First-principles data

Compound & Space group & Method & Remark & Calculated excess of the least direct gap over the band gap in TASK [eV] \\
\hline
AlGaLi2O4 & Imma, No. 74 & TASK & - & 0.10 \\
InDy2TlSe4 & R-3m, No. 166 & TASK & 4f levels left out & 1.02 \\
Al2BeSiO6 & P21/c, No. 14 & TASK & - & 0.00 \\
InAcO3 & Pnma, No. 62 & TASK & - & 0.00 \\
TiAlLaSrO6 & F-43m, No. 216 & TASK & - & 0.00 \\
chalcopyrite zinc germanium nitride & - & TASK & - & 0.00 \\
AlTmO3 & Pnma, No. 62 & TASK & 4f levels left out & 0.10 \\
bridgmanite (MgSiO3) & Pnma & TASK & - & 0.09 \\
Hf3Y3LaN8 & Cmc21, No. 36 & TASK & - & 0.32 \\
orthorhombic lanthanum yttrium oxide & - & TASK & - & 0.06 \\
LiZnGeO5B & Pbam, No. 55 & TASK & - & 0.05 \\
jadeite (AlNaSi2O6) & C2/c, No. 15 & TASK & - & 0.00 \\
orthorhombic lanthanum indate & Pnma, No. 62 & TASK & - & 0.00 \\
indium nitride (InN) & - & TASK & - & 0.00 \\
PtBa3O4 & I4/mmm, No. 139 & TASK & - & 0.04 \\
B-type dysprosium oxide & - & TASK & 4f levels left out & 0.18 \\